compound  space group  theory  remark  energy relative to the composition-weighted average of Sn2PtSe6 and Ti2PtSe6 in their P-31m forms [meV per atom]
PtSe6SnTi  P312, trigonal  r2SCAN  doubtful: it includes the strain energy of another functional's geometry  51.53